Calculated properties

[r2SCAN+rVV10] LiCa2PuTe4 (P2/m): field gradient Vzz (Li) = 0.022 ×10²¹ V/m², field gradient's asymmetry (Li) = 0.28, quadrupole coupling size (Li) = 0.021 MHz, highest NQR line (Li) = 0.011 MHz
[r²SCAN] Sc4NbRu5 (P4/mmm): field gradient Vzz (Nb) = 0.33 ×10²¹ V/m², field gradient's asymmetry (Nb) = 0.00, quadrupole coupling size (Nb) = 2.53 MHz, highest NQR line (Nb) = 0.422 MHz
[r²SCAN] Sm2InGe2 (P4/mbm): field gradient Vzz (In) = -8.47 ×10²¹ V/m², field gradient's asymmetry (In) = 0.00, quadrupole coupling size (In) = 158 MHz, highest NQR line (In) = 26.4 MHz, field gradient Vzz (Ge) = -11.2 ×10²¹ V/m², field gradient's asymmetry (Ge) = 0.12
[r²SCAN] LuNiOsSi2 (I-4m2, No. 119): field gradient Vzz (Lu) = -9.07 ×10²¹ V/m², field gradient's asymmetry (Lu) = 0.00, quadrupole coupling size (Lu) = 766 MHz, highest NQR line (Lu) = 164 MHz, field gradient Vzz (Ni) = -1.99 ×10²¹ V/m², field gradient's asymmetry (Ni) = 0.00
[r²SCAN] RbNaOsO4 (I-4, No. 82): field gradient Vzz (Rb) = 0.21 ×10²¹ V/m², field gradient's asymmetry (Rb) = 0.00, quadrupole coupling size (Rb) = 0.674 MHz, highest NQR line (Rb) = 0.337 MHz, field gradient Vzz (Na) = 0.157 ×10²¹ V/m², field gradient's asymmetry (Na) = 0.00
[r²SCAN] LiSr3PtO6 (R-3c): field gradient Vzz (Li) = -0.06 ×10²¹ V/m², field gradient's asymmetry (Li) = 0.00, quadrupole coupling size (Li) = 0.056 MHz, highest NQR line (Li) = 0.028 MHz, field gradient Vzz (Sr) = 4.04 ×10²¹ V/m², field gradient's asymmetry (Sr) = 0.94
[r2SCAN+rVV10] Ba2YInTe5 (Cmc21, No. 36): field gradient Vzz (Y) = 1.32 ×10²¹ V/m², field gradient's asymmetry (Y) = 0.26, field gradient Vzz (In) = 8.17 ×10²¹ V/m², field gradient's asymmetry (In) = 0.93, quadrupole coupling size (In) = 153 MHz, highest NQR line (In) = 23.5 MHz
[r²SCAN] LiTl2InF6 (Fm-3m, No. 225): field gradient Vzz (Li) = 0.00 ×10²¹ V/m², field gradient Vzz (Tl) = 0.00 ×10²¹ V/m², field gradient Vzz (In) = 0.00 ×10²¹ V/m², field gradient Vzz (F) = 7.39 ×10²¹ V/m², field gradient's asymmetry (F) = 0.00